Computed values

Calculations on the reaction HfCl4 → HfCl3* + Cl* at a full inhibitor layer of CF3C2H4SH (bound by CF3C2H4SH → C3H4SF3* + ½ H2; 6.1 per nm²) on bare Cu(111) slab (at a gas pressure of 10 Pa, in a 1.48 nm² simulation cell) with transition-state theory on rev-vdW-DF2//r2SCAN+rVV10 (remark: not checked against measurements; a higher saddle may lie on the way; a surface atom is drawn up, over an unknown barrier; an unconfirmed saddle; with estimated vibrations) yield a base-10 logarithm of the unimolecular rate constant from the adsorbed state in s⁻¹ at 250 °C of -18.5.
With r2SCAN+rVV10, we obtain for the reaction Ru(chd)(CO)2* + H2 → Ru(chd)(CO)2(H2) (which leaves the surface) on TiN(111), with a full layer of O in the places of the next N, and H on one O in three, carrying the product of Ru(chd)(CO)3 → Ru(chd)(CO)2* + CO (in-plane cell area 0.93 nm²) a dTS(Ru–H) of the bond formed in the reaction of 2.72 angstrom, a Ru–O separation at the saddle point for the bond that breaks of 3.57 angstrom, a lower bound on the imaginary frequency along the reaction coordinate at the transition state of 139 1/cm and a zero-point vibrational energy (ZPVE) correction to the transition-state energy vs separated reactants of 0.08 eV.
With optB88-vdW//r2SCAN+rVV10, we obtain for the reaction O-[C3H9Si]* + Cu(hfac)2 → O-Cu(hfac)* + [C3H9Si]hfac (Cu(hfac)2 = bis(hexafluoroacetylacetonato)copper) at a full inhibitor layer of (dimethylamino)trimethylsilane (bound by SiMe3(NMe2) + H* → SiC3H9* + C2H7N; 2.8 per nm²) on non-crystalline SiO2 with 4.1 surface OH groups per square nanometer (in-plane cell area 1.45 nm²) (remark: not checked against measurements; one patch of a glass that a learned potential made; the slab has a lower form) a ΔE‡ relative to the separated reactants of 1.38 eV, a ΔE_rxn (separated reactants → adsorbed products) of 0.58 eV and a net reaction energy with reactants and products at infinite separation of 0.93 eV.
With HSE06-D3(BJ)//r2SCAN+rVV10, we obtain for the reaction Ge2H6 → GeH3* + GeH3* on non-crystalline HfO2 with 6.7 surface OH groups per square nanometer (in-plane cell area 1.19 nm²) (remark: r2SCAN+rVV10 missed its lab check on barriers; a lower path may exist; one patch of a glass that a learned potential made) an activation barrier relative to the adsorbed state of 1.09 eV and a ΔE‡ relative to the separated reactants of 0.27 eV.
With transition-state theory on optB88-vdW//r2SCAN+rVV10, we obtain for the reaction O-H* + MoO2Cl2 → O-MoO2Cl* + HCl at a full inhibitor layer of acetic acid (bound by AcOH + OH* → C2H3O2* + H2O; 4.1 per nm²), less one molecule per cell, on a-MoO3 with 4.1 OH/nm² (Mo native oxide model) (at a gas pressure of 10 Pa, in a 1.46 nm² simulation cell) (remark: not checked against measurements; a structure isn't fully relaxed; from a constrained structure, not a true saddle; one patch of a glass that a learned potential made; the reference layer relaxed to a lower form; with estimated vibrations) a log10 of the site-normalised net rate (s⁻¹) at 250 °C, parallel reactions not considered of 1.8, a log10 of the site-normalised net rate (s⁻¹) at 400 °C, parallel reactions not considered of 1.2 and a log10 of the site-normalised net rate (s⁻¹) at 550 °C, parallel reactions not considered of 0.8.
With optB88-vdW//r2SCAN+rVV10, we obtain for the reaction RuCp2 → Ru(C5H5)* + C5H5* (opening one of the surface's Si-Si bonds; RuCp2 = bis(cyclopentadienyl)ruthenium) on Si(100)-(2×1), with one Cl on each dimer atom (1.18 nm² cell) (remark: r2SCAN+rVV10 missed its lab check on barriers) an activation barrier relative to the adsorbed state of 3.48 eV and a ΔE‡ relative to the separated reactants of 2.79 eV.
Calculations on the reaction MoF6 → MoF4* + F* + F* (in which further bonds part too) on bare WC(0001), W termination (in-plane cell area 0.88 nm²) with rev-vdW-DF2//r2SCAN+rVV10 (remark: not checked against measurements; other bonds change too) yield an E(adsorbed products) − E(separated reactants), with the surface annealed of -4.89 eV.
With transition-state theory on HSE06-D3(BJ)//r2SCAN+rVV10, we obtain for trimethylindium adsorbed on a full inhibitor layer of aniline (bound by aniline + OH* → C6H6N* + H2O; 4.5 per nm²) on amorphous Al2O3 with 7.2 OH per nm² (1.11 nm² cell, gas at 10 Pa) (remark: not checked against measurements; one patch of a glass that a learned potential made; the slab has a lower form; with estimated vibrations) a log₁₀ of the equilibrium fractional surface coverage of the undissociated molecule at 250 °C, reactions excluded of -8.0.
With transition-state theory on r2SCAN+rVV10, we obtain for the reaction Ru(dmpd)2 → C14H21Ru* + H* (by C-H scission; Ru(dmpd)2 = bis(2,4-dimethylpentadienyl)ruthenium) at a full inhibitor layer of (dimethylamino)trimethylsilane (bound by SiMe3(NMe2) → SiC5H14N* + ½ H2; 1.9 per nm²) on bare Ru(0001) slab (at a gas pressure of 10 Pa, in a 1.57 nm² simulation cell) (remark: not checked against measurements; an unconfirmed saddle; the inhibitors move aside, over an unknown barrier; with estimated vibrations) an Arrhenius activation energy referenced to the adsorbed state at 250 °C of 0.87 eV and a base-10 logarithm of the unimolecular rate constant from the adsorbed state in s⁻¹ at 250 °C of 4.0.
With transition-state theory on optB88-vdW//r2SCAN+rVV10, we obtain for HfCl4 adsorbed on a full inhibitor layer of butanethiol (bound by BuSH → C4H9S* + ½ H2; 5.3 per nm²), less one molecule per cell, on (110)-oriented W with a (2×1) superstructure of O in threefold hollows (one O per two surface W atoms) (at a gas pressure of 10 Pa, in a 1.70 nm² simulation cell) (remark: not checked against measurements; the adsorbed precursor has a lower state, perhaps behind a barrier; the reference layer relaxed to a lower form; with estimated vibrations) a log₁₀ of the equilibrium fractional surface coverage of the undissociated molecule at 250 °C, reactions excluded of -7.1.
With transition-state theory on r2SCAN+rVV10, we obtain for bis(ethylcyclopentadienyl)ruthenium adsorbed on a full inhibitor layer of acetylacetone (enol) (bound by Hacac + OH* → C5H7O2* + H2O; 2.5 per nm²), less one molecule per cell, on disordered RuO2 layer on Ru(0001), with 3.8 OH per nm² (a model of ruthenium's native oxide) (1.57 nm² cell, gas at 10 Pa) (remark: not checked against measurements; one patch of a glass that a learned potential made; with estimated vibrations) a log₁₀ of the equilibrium fractional surface coverage of the undissociated molecule at 250 °C, reactions excluded of -2.8.
Calculations on the reaction Ru(acac)3 → C15H20O6Ru* + H* (by C-H scission; Ru(acac)3 = tris(acetylacetonato)ruthenium) on clean C54-TiSi2(001) surface (in-plane cell area 1.57 nm²) with r2SCAN+rVV10 (remark: this method missed its lab check on barriers; crowded by its periodic images; other bonds change too; the adsorbed molecule has a nearly broken bond; the slab has a lower form) yield an activation barrier relative to the adsorbed state of 1.09 eV.
Calculations on the reaction O-H* + MoO2(acac)2 → O-MoO2(acac)* + Hacac (MoO2(acac)2 = bis(acetylacetonato)dioxomolybdenum) on hydroxylated m-ZrO2(-111) with 4.5 bridging OH/nm² (in-plane cell area 1.33 nm²) with optB88-vdW//r2SCAN+rVV10 (remark: r2SCAN+rVV10 missed its lab check on barriers; includes a rearrangement of the surface) yield an activation barrier relative to the adsorbed state of 0.83 eV.
Calculations on the reaction Ru(EtCp)2 → C14H17Ru* + H* (by C-H scission, with the H going to the surface's N; Ru(EtCp)2 = bis(ethylcyclopentadienyl)ruthenium) on bare cubic TaN(100), distorted (in-plane cell area 1.54 nm²) with optB88-vdW//r2SCAN+rVV10 (remark: not checked against measurements; a structure isn't fully relaxed; its electronic state is in doubt; the ideal slab's distortion is peculiar to this cell) yield a ΔE_rxn (separated reactants → adsorbed products) of -0.11 eV.
With r2SCAN+rVV10, we obtain for the reaction MoCl5 → MoCl4* + Cl* at a full inhibitor layer of (dimethylamino)trimethylsilane (bound by SiMe3(NMe2) → SiC3H9* + C2H6N*; 1.1 per nm²) on (110)-oriented Mo with a (2×1) superstructure of O in threefold hollows (one O per two surface Mo atoms) (in-plane cell area 1.82 nm²) (remark: not checked against measurements; other bonds change too; the inhibitors move aside, over an unknown barrier) a ΔE_rxn (separated reactants → adsorbed products) of -3.61 eV.
With r2SCAN+rVV10, we obtain for the reaction MoO2Cl2 → MoOCl2* + O* at a full inhibitor layer of aniline (bound by aniline → C6H6N* + ½ H2; 3.0 per nm²) on bare Rh(111) (0.99 nm² cell) (remark: an unconfirmed saddle; r2SCAN+rVV10's magnetism here may be an artefact) an atoms-in-molecules (AIM) charge of the reacting Rh atom at the transition state of 0.10 e, an atoms-in-molecules (AIM) charge of the reacting Mo atom at the transition state of 2.37 e and an atoms-in-molecules (AIM) charge of the reacting O atom at the transition state of -1.02 e.
Calculations on the reaction [C4H9O3P]H* + MoO2Cl2 → [C4H9O3P]MoOCl2(OH)* at a full inhibitor layer of butylphosphonic acid (bound by BuPO3H2 → PC4H10O3* + H*; 2.8 per nm²) on (0001) surface of wurtzite CoO bearing 5.7 bridging OH groups per square nanometre, representing cobalt native oxide (at a gas pressure of 10 Pa, in a 1.40 nm² simulation cell) with transition-state theory on optB88-vdW//r2SCAN+rVV10 (remark: not checked against measurements; this method nearly closes the oxide's gap; with estimated vibrations) yield a base-10 logarithm of the unimolecular rate constant from the adsorbed state in s⁻¹ at 400 °C of 12.1.
With transition-state theory on r2SCAN+rVV10, we obtain for the reaction CoCp(CO)2 → C7H4CoO2* + H* (by C-H scission; CoCp(CO)2 = dicarbonyl(cyclopentadienyl)cobalt) on bare Co(0001) (0.84 nm² cell, gas at 10 Pa) (remark: this method missed its lab check on sticking probabilities; assumes that the H is carried off; other bonds change too; with estimated vibrations) a log10 of the site-normalised net rate (s⁻¹) at 150 °C, parallel reactions not considered of 2.5, a log10 of the site-normalised net rate (s⁻¹) at 250 °C, parallel reactions not considered of 4.1, a log10 of the site-normalised net rate (s⁻¹) at 350 °C, parallel reactions not considered of 4.2 and a log10 of the site-normalised net rate (s⁻¹) at 450 °C, parallel reactions not considered of 4.2.